DFT results

r2SCAN predicts that BaPdGeSi2 in #107 has a formation energy per atom of -0.52 eV per atom.
LDA predicts that SnGeSb$_{2}$Te$_{5}$ in R3m has a formation energy per atom of -0.14 eV per atom.
r2SCAN gives Al$_{2}$B$_{4}$As$_{3}$P$_{3}$ in Cm a formation energy per atom of -0.18 eV per atom.
MACE-MPA-0 (machine-learned potential) predicts that Zn2Hg3STe4 in Cm has a formation energy per atom of -0.30 eV per atom.
SCAN predicts that BiAgBa in P6$_{3}$/mmc (remark: doubtful: it includes the strain energy of another functional's geometry) has a formation energy per atom of -0.80 eV per atom.
LDA gives L21 AlCu$_{2}$Ti a formation energy per atom of -0.34 eV per atom.
HSE06 predicts that Cr$_{2}$AgScO$_{8}$ in I$\bar{4}$m2 has a formation energy per atom of -1.67 eV per atom.
MS1 gives LaCa$_{2}$Ba in P4/mmm a formation energy per atom of 0.08 eV per atom.
LDA predicts that Al$_{5}$N$_{2}$As$_{2}$Sb in R3m (remark: doubtful: it includes the strain energy of another functional's geometry) has a formation energy per atom of -0.40 eV per atom.
SG4 gives SnGeSi6 in Cm a formation energy per atom of 0.07 eV per atom.
When ZnSiP2 (I-42d) is measured, the formation enthalpy is -123.9 kJ/mol, or -0.321 eV/atom. PET-OMAD-S (machine-learned potential) predicts that chalcopyrite ZnSiP$_{2}$ has a formation energy per atom of -0.32 eV per atom.
HSE06 predicts that Bi$_{2}$CoO$_{6}$ in P$\bar{3}$1m has a formation energy per atom of -0.79 eV per atom.
LDA predicts that MnCu$_{2}$GeSe$_{4}$ in I$\bar{4}$2m (remark: doubtful: it includes the strain energy of another functional's geometry) has a formation energy per atom of -0.15 eV per atom.
LDA predicts that InGa3Te3Se in P3m1 has a formation energy per atom of -0.37 eV per atom.
r2SCAN gives Na3BiS4 in I-42m a formation energy per atom of -0.78 eV per atom.
LDA predicts that Ba$_{2}$CN$_{2}$F$_{2}$ in P$\bar{3}$m1 (remark: doubtful: it includes the strain energy of another functional's geometry) has a formation energy per atom of -2.27 eV per atom.
HSE06 gives LiNaRbP in R3m a formation energy per atom of -0.40 eV per atom.
r2SCAN+rVV10 gives FeKO$_{6}$Cl in P312 a formation energy per atom of -0.58 eV per atom.
LDA gives ZnIr$_{2}$Y$_{2}$ in Immm (remark: doubtful: it includes the strain energy of another functional's geometry) a formation energy per atom of -0.74 eV per atom.
Measurements on CaAl2O4 (P21/c) find a formation enthalpy of -2327 kJ/mol (298 K). HSE06 predicts that CaAl2O4 in Fd-3m (remark: doubtful: it includes the strain energy of another functional's geometry) has a formation energy per atom of -3.02 eV per atom.
BEEF-vdW predicts that ZnGeO$_{3}$ in P$\bar{1}$ has a formation energy per atom of -1.52 eV per atom.
PBEsol gives Au$_{2}$K$_{2}$Se$_{3}$S in Amm2 a formation energy per atom of -0.58 eV per atom.
PBEsol gives Cd$_{2}$SeS in C2/m a formation energy per atom of -0.51 eV per atom.
r2SCAN predicts that CuAuSb$_{2}$ in Amm2 has a formation energy per atom of 0.05 eV per atom.
PBEsol predicts that Ga$_{3}$In$_{2}$Sb$_{5}$ in R3m has a formation energy per atom of -0.08 eV per atom.
r2SCAN gives SnAgKCl$_{6}$ in P312 a formation energy per atom of -1.31 eV per atom.
r2SCAN+D3(BJ)-ATM gives Al$_{2}$CaS$_{4}$ in Cccm a formation energy per atom of -1.70 eV per atom.
SevenNet-0 (machine-learned potential) gives Sn$_{5}$Si$_{2}$C in P3m1 (remark: doubtful: it relaxed to a cell whose proportions differ from the given one's by over 8%) a formation energy per atom of 0.41 eV per atom.
HSE06 predicts that HgSnZn2Te4 in #82 has a formation energy per atom of -0.32 eV per atom.
HSE06 gives ZnVCaF$_{6}$ in P312 a formation energy per atom of -3.26 eV per atom.
PBEsol gives CdZnP$_{4}$ in Pc a formation energy per atom of -0.17 eV per atom.
LDA gives InScSb$_{2}$Te$_{6}$ in R3m a formation energy per atom of -0.43 eV per atom.